a-InGaZnO$_4$ (cooling rate 270 K/ps), O atom (neighbours Zn at 1.93 Å (which has 4 O), Zn at 2.02 Å (4 O), Zn at 2.02 Å (4 O), Zn at 2.18 Å (5 O); 2.42 Å from the defect) with the most spin in its sphere at interstitial H (charge 0; as H on metal; nearest metals Zn at 1.7 Å, Zn at 1.7 Å, Zn at 2.6 Å, Zn at 2.7 Å and Zn at 3.0 Å); HSE06 on r²SCAN geometries (remark: a learned potential made the glass; this form is never the stable one in HSE06); net s spin on the atom (in its PAW sphere) 0.009 electrons; net p spin on the atom (in its PAW sphere) 0.249 electrons
amorphous In-Ga-Zn oxide (In:Ga:Zn = 2:3:1), Zn atom (neighbours O at 1.96, 2.00, 2.04 and 2.06 Å; nearest metal In at 2.77 Å; 1.62 Å from the defect) at an O vacancy (charge +1; the missing O was bonded to 2 In, 1 Ga and 1 Zn; nearest metals Zn at 1.6 Å, In at 1.9 Å, In at 2.4 Å, Ga at 2.6 Å and Ga at 3.7 Å); r2SCAN (remark: a learned potential made the glass; it may ionize in a larger cell; this form is never the stable one in HSE06); net s spin on the atom (in its PAW sphere) 0.011 electrons; net p spin on the atom (in its PAW sphere) 0.009 electrons; net d spin on the atom (in its PAW sphere) 0.013 electrons
amorphous In-Ga-Zn oxide (In:Ga:Zn = 1:3:2), Ga atom (neighbours O at 1.80, 1.87 and 1.90 Å; H at 1.64 Å; nearest metal Ga at 2.98 Å; 1.64 Å from the defect) at an O vacancy holding one H (charge 0; as H on metal; the missing O was bonded to 3 Ga; nearest metals Ga at 1.8 Å, Ga at 1.8 Å, Ga at 2.0 Å, Ga at 3.5 Å and Zn at 3.5 Å); LAK on r²SCAN geometries (remark: a learned potential made the glass; it may ionize in a larger cell; this form is never the stable one in HSE06); net s spin on the atom (in its PAW sphere) 0.045 electrons; net p spin on the atom (in its PAW sphere) 0.055 electrons; net d spin on the atom (in its PAW sphere) 0.007 electrons
amorphous In-Ga oxide (In:Ga = 2:1), In atom (neighbours O at 2.02, 2.10, 2.11, 2.20 and 2.27 Å; nearest metal Ga at 3.17 Å; 5.28 Å from the defect) at an O vacancy (charge +1; the missing O was bonded to 1 In and 2 Ga; nearest metals Ga at 2.1 Å, Ga at 2.5 Å, In at 2.6 Å, In at 3.3 Å and Ga at 3.3 Å); HSE06 on r²SCAN geometries (remark: a learned potential made the glass; it may ionize in a larger cell; this form is never the stable one in HSE06); net s spin on the atom (in its PAW sphere) 0.008 electrons; net p spin on the atom (in its PAW sphere) 0.002 electrons; net d spin on the atom (in its PAW sphere) 0.000 electrons